Calculated properties

Compound & Symmetry & Case & Method & Remark & Result \\
\hline
La3NiAlS7 & P63 & As substituting for S (site 3 of 3), 1 in 28 & DFT-PBEsol & not the ground state & total spin moment m$_s$ of the cell 7 Bohr magnetons; maximum local spin moment 1.176 Bohr magnetons \\
monoclinic Zn$_2$Si$_2$As$_3$Sb & C2 & Sn$_{Sb}$ center, substitution level 1/4 & mBJ & doubtful & total spin moment m$_s$ of the cell 0.104 Bohr magnetons; maximum local spin moment 0.032 Bohr magnetons \\
triclinic BiTaO$_4$ & P$\bar{1}$ & Zn$_{Ta}$ center (site 1 of 2), substitution level 1/4 & EV93 & - & total spin moment m$_s$ of the cell 0.998 Bohr magnetons; maximum local spin moment 0.200 Bohr magnetons \\
tetragonal ScCr$_2$Pd$_9$ & P4/mmm & V$_{Pd}^{0}$ center (site 3 of 4), simulation box of 48 atoms & DFT-PBEsol & not the ground state; doubtful & total spin moment m$_s$ of the cell 20.94 Bohr magnetons \\
CsBr3 & Pnma & Te substituting for Br (4-fold site), 1 in 24 & r2SCAN+D3(BJ) & - & total spin moment m$_s$ of the cell 1 Bohr magnetons; maximum local spin moment 0.370 Bohr magnetons \\
rhombohedral Ga$_4$Al$_2$PAs$_5$ & R3 & Ga$_{P}^{0}$ center, simulation box of 48 atoms & TM & doubtful: the moment doesn't fit the electron count, so bands are partly filled on this k-mesh & total spin moment m$_s$ of the cell 0.750 Bohr magnetons; maximum local spin moment 0.103 Bohr magnetons \\
HfTi2VSe8 & - & Cl substituting for Se (next to 1 Hf and 2 Ti) in a sheet, 1 in 16 & DFT-HSE06 & doubtful: the cells may be in different spin or electronic states, so their differences needn't come from the stated change & total spin moment m$_s$ of the cell 4 Bohr magnetons; maximum local spin moment 1.852 Bohr magnetons \\
chalcopyrite MgGeAs$_2$ & - & Ti$_{Mg}$ center, substitution level 1/8 & DFT-r2SCAN & - & total spin moment m$_s$ of the cell 2 Bohr magnetons; maximum local spin moment 1.336 Bohr magnetons \\
rhombohedral In$_3$Ga$_2$AlN$_6$ & R3 & Pb$_{Ga}$ center (site 1 of 2), substitution level 1/4 & DFT-PBEsol & doubtful: the moment doesn't fit the electron count, so bands are partly filled on this k-mesh & total spin moment m$_s$ of the cell 0.875 Bohr magnetons; maximum local spin moment 0.164 Bohr magnetons \\
Rb2MnSe2 & Ibam & Fe substituting for Mn, 1 in 6 & DFT-PBEsol & not the ground state & total spin moment m$_s$ of the cell 29 Bohr magnetons; maximum local spin moment 4.228 Bohr magnetons \\
monoclinic HfGe$_3$O$_8$ & P2/m & Ag$_{Ge}$ center (site 2 of 2), substitution level 1/12 & DFT-r2SCAN & - & total spin moment m$_s$ of the cell 1 Bohr magnetons; maximum local spin moment 0.359 Bohr magnetons \\
tetragonal Ba$_3$InSe$_4$Cl & I4/mcm & Li$_{i}^{0}$ center, simulation box of 36 atoms & DFT-PBEsol & - & total spin moment m$_s$ of the cell 1 Bohr magnetons; maximum local spin moment 0.154 Bohr magnetons \\